At the r2SCAN molecular dynamics level, the recoil ejection of Ag from the surface of bare Ag(100) (kick along the outward normal to the Ag atom, which has 8 Ag-Ag bonds to the surface and is outermost, 1.33 nm² cell at 0 K, one trajectory after a recoil of 3.781 eV) shows a greatest force pulling the Ag back of 1.19 eV/Å, a rise of the Ag at the greatest force of 1.55 Å, an angle of its flight from the normal (as the Ag comes clear) of 0 degrees, a kinetic energy of its lateral motion (as the Ag comes clear) of 0.00 eV, a kinetic energy of the slab (as the Ag comes clear) of 0.07 eV and a largest displacement in the slab (as the Ag comes clear) of 0.21 Å.